Simulation summary

Calculations on Br-doped 2H-WSe2 (P63/mmc) with 2.08% of Se sites substituted (6.7×10²⁰ cm⁻³) (layered bulk, neutral dopants in a periodic supercell, undoped r2SCAN+rVV10 lattice parameters, without SOC) with LAK on r2SCAN+rVV10 geometries (remark: not checked against measurements) yield a magnetic moment per dopant of 0.18 μB, a magnetic moment on Br of 0.01 μB and a magnetic moment on Br's neighbors of 0.15 μB.